h-BN (P63/mmc), Al on B's site next to N on B's site, at the measured lattice, charge +1, spin 1/2, about C1 symmetry, nucleus: B with 3 N at 1.43 to 1.48 Å, 2.47 Å from the atom with the most spin by HSE06 (remark: in a test radical the isotropic part was over 25% off the all-electron value) → isotropic ¹¹B hyperfine coupling a -3.52 MHz, axial ¹¹B hyperfine coupling b (A∥ = a + 2b) 0.83 MHz